First-principles data

W substituting for Si at the coincidence interface of tetragonal WSi2(110) with N-terminated TiN(111), most stable site, one antisite atom per 0.71 nm², matched at 4:9 surface cells, rotated by 0.2°, TiN strained by 1.2% and 0.4%
functional: DFT-r2SCAN
remark: an idealized interface, with no sites tried inside the TiN
shortest W-N bond length at the antisite atom: 2.27 Å
shortest W-Si bond length at the antisite atom: 2.68 Å
minimum W-W interatomic distance measured from the antisite atom: 2.69 Å
Bader charge of the antisite W atom: 0.65 e
local magnetic moment (Hirshfeld) on the W antisite atom: 0.00 Bohr magnetons
Voronoi cell volume of the W antisite atom: 15.1 Å3